monoclinic PbAl<sub>2</sub>SiO<sub>6</sub> (C2/c) | r²SCAN | mean atomic volume 13.7 Å³/atom
monoclinic Y<sub>2</sub>MoCoSi<sub>2</sub>C (Cm) | r²SCAN | single-crystal elastic constant C44 100 GPa | single-crystal elastic constant C55 67.1 GPa | single-crystal elastic constant C66 68.9 GPa | single-crystal elastic constant C15 14.6 GPa | single-crystal elastic constant C25 1.5 GPa | single-crystal elastic constant C35 -18.1 GPa
hexagonal SrCaS<sub>2</sub> (P6<sub>3</sub>/mmc) | r2SCAN+rVV10 | magnitude of the Ca quadrupole coupling constant 0.237 MHz | highest-frequency Ca NQR line 0.051 MHz | electric field gradient V<sub>zz</sub> at S -0.66 ×10²¹ V/m² | η of the EFG at S 0.00 | magnitude of the S quadrupole coupling constant 1.11 MHz | highest-frequency S NQR line 0.556 MHz
LaZnInSe3 (Cmcm) | r2SCAN+rVV10 | band center ε_5s − E<sub>VBM</sub> of occupied In states -2.90 eV | number of electrons in occupied 5p states per In atom 1.0 | number of electrons in occupied 4p states per Se atom 4.7 | band center ε_4p − E<sub>VBM</sub> of occupied Se states -2.42 eV
orthorhombic SrPb<sub>4</sub>Se<sub>5</sub> (Immm) | r2SCAN+rVV10 | electron effective mass along [100] 0.25 m0 | electron effective mass along b 0.27 m0 | electron effective mass m<sub>e</sub>* along the c direction 1.1 m0
monoclinic Rb<sub>2</sub>YBiSe<sub>4</sub> (P2/m) | r2SCAN+rVV10 | Pugh's ratio B/G 1.69 | speed of sound (longitudinal) 3.68 km s⁻¹ | transverse sound velocity 2.12 km s⁻¹ | average sound velocity 2.35 km s⁻¹ | θ<sub>Debye</sub> 223 K | minimum phonon thermal conductivity 0.45 W m-1 K-1
orthorhombic BaSrPt<sub>2</sub>Sn<sub>4</sub> (Amm2) | r²SCAN | formation enthalpy -0.79 eV/atom
orthorhombic Ni<sub>5</sub>Ge<sub>3</sub> (Cmmm) | r²SCAN | B<sub>0</sub> 181 GPa